SnSSe/SnS2 van der Waals bilayer sliding from AbC AbC to AbC BcA stacking, upper SnSSe layer with Se facing SnS2, S facing vacuum and Sn in between, site letters run upward, cations lowercase and anions uppercase, layers constrained to equal in-plane lattice constants by LDA (remark: not checked against measurements; the LDA lacks long-range dispersion) => Eb (AbC AbC) 11.83 meV Å⁻²
multilayer MoSe2 (N = 4) with an AbA–CaC–AcA–CbC stacking arrangement, stacking listed bottom to top, anions in uppercase by rev-vdW-DF2 (remark: not checked against measurements; sensitive to the choice of valence shells) => interlayer binding energy per interface 22.72 meV Å⁻²
bilayer of GaSe-type GaInSe2 (Se-In-Ga-Se from the bottom) on SnSe2 sliding from AbC AbbA to AbC BccB stacking, site letters run upward, cations lowercase and anions uppercase, layers constrained to equal in-plane lattice constants by rev-vdW-DF2 (remark: not checked against measurements; sensitive to the choice of valence shells) => interlayer binding energy (in AbC AbbA stacking) 17.21 meV/Å², sliding barrier height leaving AbC AbbA stacking 22.38 meV per unit cell, areal sliding barrier from AbC AbbA stacking 1.725 meV Å⁻², energy barrier to sliding out of AbC BccB stacking 14.14 meV per unit cell, peak interlayer shear stress (out of AbC AbbA stacking) 367 MPa
bilayer of ZrSSe (S-Zr-Se from the bottom) on GaSe sliding from AbbA BaC to AbbA CbA stacking, site letters run upward, cations lowercase and anions uppercase, layers constrained to equal in-plane lattice constants by optB86b-vdW (remark: not checked against measurements; sensitive to the choice of valence shells) => interlayer binding energy (in AbbA CbA stacking) 20.56 meV/Å², sliding energy barrier out of the AbbA CbA stacking 23.29 meV per unit cell, sliding barrier per area (out of AbbA CbA stacking) 1.922 meV/Å², sliding barrier relative to AbbA BaC stacking 6.94 meV per unit cell, peak interlayer shear stress (out of AbbA CbA stacking) 387 MPa
a 5-layer stack of MoS2 in AbA BaB AbA BaB AbA stacking, sites lettered from the bottom, anions in capitals by rev-vdW-DF2 (remark: not checked against measurements; this method probably binds layers somewhat too strongly) => interlayer binding energy per interface 22.77 meV Å⁻²
parallel bilayer of GaSe-type InS on SnSe2 sliding from AbC AbbA to AbC BccB stacking, site letters run upward, cations lowercase and anions uppercase, layers constrained to equal in-plane lattice constants by optB86b-vdW (remark: not checked against measurements; sensitive to the choice of valence shells) => interlayer binding energy (in AbC AbbA stacking) 19.71 meV/Å², sliding barrier height leaving AbC AbbA stacking 21.75 meV per unit cell, areal sliding barrier from AbC AbbA stacking 1.694 meV Å⁻², energy barrier to sliding out of AbC BccB stacking 15.81 meV per unit cell, peak interlayer shear stress (out of AbC AbbA stacking) 369 MPa
antiparallel bilayer of Bi2SeTe2 sliding from AbCaB CbAcB to AbCaB AcBaC stacking, stacking listed bottom to top, anions in uppercase by optB86b-vdW (remark: not checked against measurements; sensitive to the choice of valence shells) => interlayer cohesive energy 22.43 meV Å⁻², sliding barrier ΔE 30.94 meV per unit cell, sliding energy barrier per unit area 1.946 meV Å⁻², max. interlayer shear stress 400 MPa
bilayer WS2 (0° twist, sliding from AbA BcB to AbA CaC), +2% equibiaxial strain, bottom-up stacking notation, uppercase anions by rev-vdW-DF2 (remark: not checked against measurements; this method probably binds layers somewhat too strongly) => interlayer cohesive energy 21.92 meV Å⁻², sliding barrier ΔE 16.56 meV per unit cell, sliding energy barrier per unit area 1.829 meV Å⁻²